DFT results

Diffusion of interstitial oxygen in AlN (charge state -2) was studied in CCSD(T) embedded in RPA+ (remark: this method missed its lab check), where its migration barrier in the (0 0 1) plane equals 1.26 eV.
Within r2SCAN meta-GGA, a neutral La vacancy in LaCuSn [P63/mmc] (La-rich) is found to have an energy of formation with atoms fixed at their unrelaxed positions of 4.17 eV and a Δμ_tot of 0.0 μ_B.
Within r2SCAN meta-GGA, lithium substituting for gallium complexed with an interstitial fluorine atom in GaN (remark: Li_Ga–F_i can rearrange into a lower defect; F_i can rearrange into a lower defect) is found to have a complex binding energy (> 0 is attractive) for (Li_Ga-Fᵢ)[-] formed from Li_Ga[-] + Fᵢ[0] of 1.81 eV, a complex binding energy (> 0 is attractive) for (Li_Ga-Fᵢ)[2-] formed from Li_Ga[-] + Fᵢ[-] of 0.57 eV and a complex binding energy (> 0 is attractive) for (Li_Ga-Fᵢ)[3-] formed from Li_Ga[2-] + Fᵢ[-] of -0.56 eV.
Within r²SCAN+rVV10, a neutral tungsten vacancy in ZnWO₄ [#15] (W-rich) is found to have a formation energy of 12.8 eV.